Computed values

* monoclinic BaHCl₂ (space group P2/m, #10): r²SCAN Voigt–Reuss–Hill shear modulus 11.86 GPa, VRH-averaged elastic modulus E 31.74 GPa, Hill-averaged Poisson ratio 0.338, aggregate compressional wave velocity VP 3.736 km s⁻¹, shear sound speed (polycrystalline) 1.846 km s⁻¹, θD from elastic constants 211.1 K
* hexagonal Mg₃Y₃IrZn₂ (space group P-62m, #189): PET-MAD-S 1.6 (machine-learned potential) Voigt–Reuss–Hill shear modulus 20.11 GPa, VRH-averaged elastic modulus E 53.97 GPa, elastic stiffness coefficient c11 78.57 GPa, elastic stiffness coefficient c12 34.63 GPa, elastic stiffness coefficient c13 55.67 GPa, elastic stiffness coefficient c33 67.77 GPa